Computed values

With r2SCAN meta-GGA, we obtain for Lu2Ba3O5Se (space group P4/mmm, No. 123) an ε(0) of 49.3.
With r2SCAN+rVV10, we obtain for sulvanite-type VCu3Se4 an ε(0) of 8.4.
Calculations on AlLuO3 (space group R3c, No. 161) with r2SCAN meta-GGA yield an ε(0) of 19.4. As measured, AlLuO3 (orthorhombic, Pnma) has a static permittivity of 12 (film, accumulation capacitance).
With r2SCAN meta-GGA, we obtain for ZnSc2O4 (space group Fd-3m) an ε(0) of 15.5.
Calculations on RbMgH3 (space group Pm-3m) with r2SCAN meta-GGA yield an ε(0) of 8.9.
Calculations on delta-AlO2H (space group Pmn21, No. 31) with r2SCAN meta-GGA yield an ε(0) of 9.3.
Calculations on BaLa2ZnO5 (space group I4/mcm) with r2SCAN meta-GGA yield an ε(0) of 31.0. Experiment gives BaLa2ZnO5 (I4/mcm) a static permittivity of 20.3 (ceramic, at microwave frequency).